Simulation summary

Interstitial C in MgZnSe2 in P-4m2 (an ordered alloy) was studied in HSE06 (remark: this charge state isn't settled), where its shortest C–Se bond length, q = +3 equals 1.90 Å, its shortest C–Se bond length, q = +2 equals 1.87 Å, its shortest C–Zn bond length, q = +1 equals 1.92 Å, its shortest C–Se bond length, q = 0 equals 1.84 Å and its shortest C–Se bond length, q = -1 equals 1.91 Å.